When (H₃O)NO₃ [R3, rhombohedral] is calculated with the Bethe-Salpeter equation for an X-ray absorption spectrum (on r²SCAN's bands), the N K-edge XANES first-peak cross section (BSE) is 7.32 Mb.
We ran the Bethe-Salpeter equation for an X-ray absorption spectrum (on r²SCAN's bands) on (NO)(CO2)(BF4) [P21/m] and found that its N K-edge XANES first-peak cross section (BSE) is 15.44 Mb.